Simulation summary

Compound & Symmetry & System & Method & Remark & Result \\
\hline
AuGa$_2$ & - & (111)-oriented slab, ≈14 Å thick, Ga → In substitution at the outermost Ga sites & DFT-PBE & - & electronic density of states near the Fermi level (within about 0.2 eV) 0.396 states/eV per atom \\
HfZr5Au2Ag & Fmm2 & (100) surface, 4.6 Å film & DFT (LDA) & - & electronic density of states near the Fermi level (within about 0.2 eV) 1.435 states/eV per atom \\
WMo$_3$ & Cmmm, orthorhombic & (010) slab, 4.5 Å slab & DFT-PBE & doubtful & electronic density of states near the Fermi level (within about 0.2 eV) 1.150 states/eV per atom \\
CuAl$_3$ & P$\bar{3}$m1, trigonal & (10$\bar{1}$0) slab, 9.7 Å slab & WC & - & electronic density of states near the Fermi level (within about 0.2 eV) 0.316 states/eV per atom \\
RuNiAl$_2$ & P4/mmm, tetragonal & - & DFT-PBEsol & - & electronic density of states near the Fermi level (within about 0.2 eV) 0.350 states/eV per atom; average v$_F$ 5.341 10⁵ m/s; Voigt–Reuss–Hill shear modulus 108.7 GPa; modulus of elasticity (Hill average) 274.4 GPa; elastic stiffness c11 303.5 GPa; elastic stiffness c12 140.5 GPa \\
Co$_3$Cu$_2$ & Immm, orthorhombic & (001) slab, 12.6 Å slab & DFT-r2SCAN & - & electronic density of states near the Fermi level (within about 0.2 eV) 0.804 states/eV per atom; spin polarization near the Fermi level -59.81 %; maximum spin magnetic moment on a single atom 1.890 Bohr magnetons \\
ThCr2Si2-type BaPd$_2$As$_2$ & I4/mmm, tetragonal & - & DFT (LDA) & - & electronic density of states near the Fermi level (within about 0.2 eV) 0.428 states/eV per atom \\
Fe$_2$CoAu & Pmmm, orthorhombic & (110) slab, 4.3 Å slab & DFT-PBE & - & electronic density of states near the Fermi level (within about 0.2 eV) 1.081 states/eV per atom; maximum spin magnetic moment on a single atom 2.843 Bohr magnetons \\
TiMoNi$_4$ & C2/m, monoclinic & (110) slab, 5.0 Å slab & DFT-PBE & - & electronic density of states near the Fermi level (within about 0.2 eV) 1.239 states/eV per atom \\
BaCu$_2$As$_2$ & - & (101)-oriented slab, slab thickness of about 8 Å, indexed in the ordered cell, As atoms nearest the surface replaced with P & DFT (LDA) & - & electronic density of states near the Fermi level (within about 0.2 eV) 0.365 states/eV per atom \\
CoFe & - & (110)-oriented slab, ≈10 Å thick, Fe → Hf substitution at the outermost Fe sites & DFT-PBE & - & electronic density of states near the Fermi level (within about 0.2 eV) 0.668 states/eV per atom; spin polarization near the Fermi level -14.98 %; maximum spin magnetic moment on a single atom 2.775 Bohr magnetons \\
PtNiGe$_2$ & P2$_1$/m, monoclinic & (010) slab, 3.6 Å slab & DFT-PBE & - & electronic density of states near the Fermi level (within about 0.2 eV) 0.484 states/eV per atom \\
SnSi2 & I4/mmm & (110) surface, 7.1 Å film & vdW-DF-cx & doubtful: the k-mesh, or the interpolation on it, may be too coarse & electronic density of states near the Fermi level (within about 0.2 eV) 0.431 states/eV per atom \\
NaCl-type LaSe & - & (001) slab, 15.3 Å slab & BLYP & - & electronic density of states near the Fermi level (within about 0.2 eV) 0.577 states/eV per atom \\
MnPt$_3$ & - & (111)-oriented slab, ≈9 Å thick, Mn → Mo substitution at the outermost Mn sites & DFT-PBEsol & - & electronic density of states near the Fermi level (within about 0.2 eV) 0.793 states/eV per atom; spin polarization near the Fermi level 12.59 %; maximum spin magnetic moment on a single atom 3.838 Bohr magnetons \\
4H-Cu & P6$_3$/mmc, hexagonal & - & DFT-PBE & - & electronic density of states near the Fermi level (within about 0.2 eV) 0.312 states/eV per atom; average v$_F$ 9.812 10⁵ m/s \\
Ba$_2$CuO$_3$ & Immm, orthorhombic & (001) slab, 19.5 Å slab & LDA+U & doubtful & electronic density of states near the Fermi level (within about 0.2 eV) 0.119 states/eV per atom \\
PtPdCo$_2$ & Pmmm, orthorhombic & - & DFT-PBE & - & electronic density of states near the Fermi level (within about 0.2 eV) 1.193 states/eV per atom; spin polarization near the Fermi level -70.27 %; maximum spin magnetic moment on a single atom 1.959 Bohr magnetons \\
Ta & Im-3m & - & DFT-PBE & - & electronic density of states near the Fermi level (within about 0.2 eV) 1.351 states/eV per atom; average v$_F$ 5.874 10⁵ m/s \\
NiFe & - & (001)-oriented slab, ~9 Å thick ({10-10} of the parent hexagonal lattice), outermost Fe replaced by Cu & DFT-PBEsol & - & electronic density of states near the Fermi level (within about 0.2 eV) 0.886 states/eV per atom; spin polarization near the Fermi level -52.62 %; maximum spin magnetic moment on a single atom 2.517 Bohr magnetons \\
Ta2NbC3 & P-3m1 & - & DFT-PBEsol & - & electronic density of states near the Fermi level (within about 0.2 eV) 0.319 states/eV per atom \\
ZrTiS2Se2 & Pm & sheet, 2 layers & PW91 & doubtful & electronic density of states near the Fermi level (within about 0.2 eV) 0.119 states/eV per atom \\
FeNiB & Ima2, orthorhombic & (010) slab, 7.5 Å slab & DFT-r2SCAN & - & electronic density of states near the Fermi level (within about 0.2 eV) 0.486 states/eV per atom; spin polarization near the Fermi level -53.91 %; maximum spin magnetic moment on a single atom 2.756 Bohr magnetons \\
TaWMo & Fmm2 & - & DFT-PBE & - & electronic density of states near the Fermi level (within about 0.2 eV) 0.477 states/eV per atom; average v$_F$ 7.843 10⁵ m/s \\
C54 TiGe2 & Fddd & (100) surface, 3.8 Å film & optB88-vdW & - & electronic density of states near the Fermi level (within about 0.2 eV) 0.647 states/eV per atom \\
L10-ordered MnGa & - & - & DFT-PBE & - & electronic density of states near the Fermi level (within about 0.2 eV) 0.460 states/eV per atom; average v$_F$ 5.247 10⁵ m/s; spin polarization near the Fermi level -26.00 %; maximum spin magnetic moment on a single atom 2.464 Bohr magnetons \\
B2 CoAl & - & (110) slab, 12.0 Å slab & DFT-PBE & - & electronic density of states near the Fermi level (within about 0.2 eV) 0.551 states/eV per atom \\
dhcp Al & - & (0001) slab, 16.5 Å slab & DFT-r2SCAN & - & electronic density of states near the Fermi level (within about 0.2 eV) 0.400 states/eV per atom \\
TiMo5 & P2/m & - & DFT-PBE & - & electronic density of states near the Fermi level (within about 0.2 eV) 0.606 states/eV per atom \\
Hf$_3$S$_2$Se$_2$Te$_2$ & C2/m, monoclinic & - & DFT (LDA) & - & electronic density of states near the Fermi level (within about 0.2 eV) 0.162 states/eV per atom \\
ZnO & - & (10$\bar{1}$0)-oriented slab, ≈11 Å thick, Zn → Cu substitution at the outermost Zn sites & WC & - & electronic density of states near the Fermi level (within about 0.2 eV) 0.404 states/eV per atom; maximum spin magnetic moment on a single atom 0.001 Bohr magnetons \\
Ni3Fe & - & (111) film, about 10 Å thick & DFT-PBE & - & electronic density of states near the Fermi level (within about 0.2 eV) 0.862 states/eV per atom; spin polarization near the Fermi level -63.06 %; maximum spin magnetic moment on a single atom 2.978 Bohr magnetons \\